Computed values

Calculations on a neutral Ga-on-Al antisite (Ga_Al) in Al1 As2 Ga2 P1 in Imm2, No. 44 (30-atom cell, from the pure elements) with AM05 (remark: doubtful: it includes the strain energy of another functional's geometry) yield an E_f of 0.19 eV.
Calculations on a neutral missing Hf atom (V_Hf) in Cr1 Hf1 N3 Ti1 in Imm2, No. 44 (30-atom cell, from the pure elements) with DFT (PBEsol) (remark: doubtful: it includes the strain energy of another functional's geometry) yield an E_f of 3.77 eV.
With DFT (r2SCAN), we obtain for a neutral missing P atom (V_P) in As1 In3 N1 P1 in P3m1, No. 156 (24-atom cell, from the pure elements) an E_f of 2.16 eV.
With PW91, we obtain for the neutral I self-interstitial (I_i) in I1 Li1 O1 Pb1 in C2/m, No. 12 (24-atom cell, from the pure elements) an E_f of 0.70 eV.